1. BiMoO$_8$Sc$_2$ (Cmmm): r²SCAN (remark: has imaginary modes; may be too low, without LO-TO splitting) highest phonon frequency 799 cm-1
2. SeTeW (P$\bar{3}$m1), at 600 K: r2SCAN+rVV10 frequency below which heat is carried (50%) 61 cm-1, frequency below which heat is carried (90%) 99 cm-1